First-principles data

According to ωB97M(2)//PBE0-D3(BJ), the gas-phase reaction Lu(NMe2)3 → LuH(NMe2)2 + MeN=CH2 (remark: not checked against measurements) has a reaction enthalpy at 298 K of 183.6 kJ mol⁻¹.
At the ωB97M-V//PBE0-D3(BJ) level, the gas-phase reaction Si(NHtBu)(OMe)3 → Si(NH2)(OMe)3 + Me2C=CH2 (remark: not checked against measurements) shows a reaction enthalpy at 298 K of 66.9 kJ mol⁻¹, a G(products) − G(reactants) at 298 K and 1 bar of 9 kJ mol⁻¹, a G(products) − G(reactants) at 500 K and 1 bar of -33 kJ mol⁻¹ and a G(products) − G(reactants) at 700 K and 1 bar of -74 kJ mol⁻¹.
At the ωB97M(2)//PBE0-D3(BJ) level, the gas-phase reaction Sn(dmamp)2 + H2O → Sn(OH)(dmamp) + Hdmamp (dmamp: 1-dimethylamino-2-methyl-2-propoxo) (remark: not checked against measurements) shows a reaction enthalpy at 298 K of 37.4 kJ mol⁻¹.
According to RPBE//PBE0-D3(BJ), the gas-phase reaction cyclo[C(CH2CH3)(SiH3)CHCHCHCH] → EtCp + SiH3 (remark: not checked against measurements) has a reaction enthalpy at 298 K of 220.5 kJ mol⁻¹.
According to PBE0-D3(BJ), the gas-phase reaction Ir(iPr-amd)(chd) + NH3 → Ir(NH2)(chd) + HiPr-amd (chd: 1,3-cyclohexadiene, iPr-amd: N,N'-diisopropylacetamidinato) (remark: not checked against measurements) has a reaction enthalpy at 298 K of 94.8 kJ mol⁻¹ and a reaction entropy at 298 K and 1 bar of 48 J/(mol K).
At the RPBE//PBE0-D3(BJ) level, the gas-phase reaction Co(CO)3(NO) → Co(CO)3 + NO (remark: not checked against measurements) shows a reaction enthalpy at 298 K of 253.7 kJ mol⁻¹.
At the PBE0-D3(BJ) level, the gas-phase reaction TaF3 → TaF2 + F (remark: a ground state's spin is unsure) shows a reaction enthalpy at 298 K of 601.9 kJ mol⁻¹ and a reaction entropy at 298 K and 1 bar of 146 J/(mol K).
According to ωB97M(2)//PBE0-D3(BJ), the gas-phase reaction In(NHtBu)3 → In(NH2)(NHtBu)2 + Me2C=CH2 (remark: not checked against measurements) has a reaction enthalpy at 298 K of 67.0 kJ mol⁻¹.
At the r²SCAN-D4//PBE0-D3(BJ) level, the gas-phase reaction Ta(OMe)5 + SiH4 → TaH(OMe)4 + SiH3(OMe) (remark: not checked against measurements) shows a reaction enthalpy at 298 K of 50.4 kJ mol⁻¹.
At the ωB97M-V//PBE0-D3(BJ) level, the gas-phase reaction TiMe4 + HF → TiMe3F + CH4 (remark: not checked against measurements) shows a reaction enthalpy at 298 K of -230.6 kJ mol⁻¹, a G(products) − G(reactants) at 298 K and 1 bar of -230 kJ mol⁻¹, a G(products) − G(reactants) at 500 K and 1 bar of -229 kJ mol⁻¹ and a G(products) − G(reactants) at 700 K and 1 bar of -227 kJ mol⁻¹.
According to PBE0-D3(BJ)//ωB97X-D3(BJ), the oxidative addition Ni(PF3)3(g) + HI(g) → NiHI(PF3)3(g) (remark: the same calculation in ωB97M-V missed its lab check on transition metals' reaction enthalpies; the path may end in a higher isomer of the product) has an enthalpy of reaction at 298 K of -79.2 kJ mol⁻¹.
At the ωB97M(2)//PBE0-D3(BJ) level, the gas-phase reaction InEt2(hmds) + HF → InEt2F + SiMe3(NHSiMe3) (hmds: bis(trimethylsilyl)amido) (remark: not checked against measurements) shows a reaction enthalpy at 298 K of -44.0 kJ mol⁻¹.